Computed values

Q: What does DFT-r2SCAN give for the MoPtTi<sub>3</sub> (010) surface (Cmcm, orthorhombic) (7.9 Å film)?
A: The density of states within about 0.2 eV of the Fermi energy is 1.042 states/eV per atom.

Q: What does r²SCAN+D3(BJ)-ATM+SOC give for SbY<sub>2</sub> (I4/mmm, tetragonal)?
A: The density of states within about 0.2 eV of the Fermi energy is 1.120 states/eV per atom.

Q: What does r²SCAN+rVV10 give for CoMo<sub>3</sub>Ni<sub>2</sub>Si<sub>3</sub> (Imm2, orthorhombic)?
A: The density of states within about 0.2 eV of the Fermi energy is 0.788 states/eV per atom.

Q: What does DFT-r2SCAN give for the CIn<sub>2</sub>Ti<sub>4</sub> (001) surface (I4<sub>1</sub>/amd, tetragonal) (19.1 Å film)?
A: The density of states within about 0.2 eV of the Fermi energy is 0.922 states/eV per atom.

Task: estimate the DFT-HSE06 result for the (110) surface of Ta3In (P4/mmm) (4.8 Å film) (remark: doubtful).
Answer: density of states within about 0.2 eV of the Fermi energy 0.603 states/eV per atom

Q: What does rev-vdW-DF2 give for the (100) surface of Ba2TaS2Se2 (I4/mmm) (7.2 Å film)?
A: The density of states within about 0.2 eV of the Fermi energy is 0.492 states/eV per atom.

Q: What does DFT-PBEsol give for a (110) slab of FeTaZr<sub>2</sub> (about 9 Å thick)?
A: The density of states within about 0.2 eV of the Fermi energy is 0.973 states/eV per atom and the spin polarization P close to the Fermi level is -1.99 %.

Task: estimate the DFT-r2SCAN result for CrV<sub>5</sub> (Cmmm, orthorhombic).
Answer: density of states within about 0.2 eV of the Fermi energy 1.327 states/eV per atom

Task: estimate the MS0 result for the Ag<sub>6</sub>Al (11-20) surface (R-3, rhombohedral) (7.6 Å film).
Answer: density of states within about 0.2 eV of the Fermi energy 0.360 states/eV per atom

Q: What does HSE12 give for the Mo<sub>5</sub>Nb<sub>6</sub>Rh (001) surface (Immm, orthorhombic) (6.8 Å film)?
A: The density of states within about 0.2 eV of the Fermi energy is 0.827 states/eV per atom.

Task: estimate the TM result for the (101) surface of Pt3Ga (I4/mcm) (11.2 Å film).
Answer: density of states within about 0.2 eV of the Fermi energy 0.638 states/eV per atom

Q: What does DFT-PBEsol give for Rh2AgZn3 (Cmmm)?
A: The density of states within about 0.2 eV of the Fermi energy is 0.163 states/eV per atom, the Hill-averaged shear modulus G<sub>H</sub> is 72.20 GPa, the polycrystalline Young's modulus (Hill) is 189.8 GPa, the Poisson's ratio ν<sub>H</sub> in the Hill approximation is 0.314, the polycrystalline P-wave velocity is 5.082 km/s and the transverse elastic wave velocity in the polycrystal is 2.646 km/s.

Q: What does rMS-RPBEl give for the CGe<sub>2</sub> (110) surface (I4<sub>1</sub>/amd, tetragonal) (14.7 Å film)?
A: The density of states within about 0.2 eV of the Fermi energy is 0.215 states/eV per atom.

Task: estimate the MS-B86bl result for a (101) slab of CuTa (about 10 Å thick ({221} on the underlying cubic axes)).
Answer: density of states within about 0.2 eV of the Fermi energy 0.780 states/eV per atom

Q: What does DFT-PBEsol give for the (10-11) surface of Pd2AgSn4 (R-3m) (7.5 Å film)?
A: The density of states within about 0.2 eV of the Fermi energy is 0.364 states/eV per atom.

Q: What does r²SCAN+SOC give for La2Rh2Pd (P4/mbm)?
A: The density of states within about 0.2 eV of the Fermi energy is 0.419 states/eV per atom.